Calculated properties

| formula | space group | method | result |
|---|---|---|---|
| VPdGeSi | Pmn21 | DFT (PBEsol) | lowest zone-center optical phonon frequency (negative if imaginary) 101.5 1/cm |
| La-Pt-Cu-Ga compound LaPtCuGa | R3m | r2SCAN meta-GGA | phonon contribution to the basal-plane electrical resistivity at 300 K 25.06 uOhm cm; e-ph resistivity at 300 K (I ∥ c) 80.24 uOhm cm; electron-phonon coupling strength λ 0.715; mean free path of electrons at 300 K 4.474 nm |
| Sr2AlAsO6 | Fm-3m | r2SCAN meta-GGA | bulk elastic modulus 188 GPa |
| francium lead fluoride (FrPb2F5) | I4/mmm | PET-MAD-S 1.6 (machine-learned potential) | lowest zone-center optical phonon frequency (negative if imaginary) 52.13 1/cm |